DFT results

formula; space group; functional; average volume per atom [A^3/atom]
Cu2YAs2; P-3m1; GGA-PBEsol; 18.0